Simulation summary

SnSi5C6 (P-4m2), Sb substituting for Sn, 1 in 4 by PET-OMAD-S (machine-learned potential) -> substitution energy 0.61 eV
potassium hexafluorotechnetate(IV) (P3̄), substitutional Na on the K site, on 1 of 6 sublattice sites by MACE-MPA-0 (machine-learned potential) -> substitution energy 0.59 eV
Pd₅Al₂ (C2/c), substitutional Ag on the Pd site (12-fold site), on 1 of 20 sublattice sites by MACE-MPA-0 (machine-learned potential) -> substitution energy 0.62 eV
Ni₃Se₄O₁₀Cl₂ (C2/m), substitutional Ga on the Se site, on 1 of 8 sublattice sites by HSE (remark: not the ground state) -> substitution energy -0.12 eV
BaRh4O8 (R-3m), S substituting for O (site 1 of 2), 1 in 16 by MS-PBEl (remark: doubtful: it includes the strain energy of another functional's geometry) -> substitution energy 0.97 eV
Sn₆GeSi₅ (Pm), substitutional Ga on the Si site (site 3 of 5), on 1 of 10 sublattice sites by SG4 (remark: doubtful: it includes the strain energy of another functional's geometry) -> substitution energy -0.14 eV
Y₃Au₇Ga₄ (P1̄), substitutional Si on the Ga site (5-fold site), on 1 of 8 sublattice sites by PET-MAD-S 1.6 (machine-learned potential) -> substitution energy 0.14 eV
Ba₄PtPd₂ (I4̄2d), substitutional Al on the Pt site, on 1 of 4 sublattice sites by HSE -> substitution energy 2.12 eV